Computed values

When Ta3Al2Si4 in Fddd is calculated with r²SCAN, the shear elastic modulus is 123 GPa and the elastic modulus is 301 GPa. When (H3O)I in R3m is calculated with r2SCAN+rVV10, the shear elastic modulus is 5 GPa and the elastic modulus is 14 GPa. We ran r²SCAN on CsCl-type CaCd and found that its shear elastic modulus is 20 GPa and its elastic modulus is 50.4 GPa. When LaCo3GeC in P6/mmm (no spin) is calculated with r²SCAN, the shear elastic modulus is 79.2 GPa and the elastic modulus is 207 GPa. When Fe3Al2Ge in P63/mmc is calculated with r²SCAN, the shear elastic modulus is 76 GPa and the elastic modulus is 193 GPa. When Y2O2(O2) in C2/m is calculated with PBEsol, the shear elastic modulus is 53.1 GPa and the elastic modulus is 143 GPa. We ran r²SCAN on LiCu2AsS4 in I-42m and found that its shear elastic modulus is 27 GPa and its elastic modulus is 71 GPa. When CuP2 (copper diphosphide) in P21/c is calculated with r²SCAN, the shear elastic modulus is 59 GPa and the elastic modulus is 147 GPa.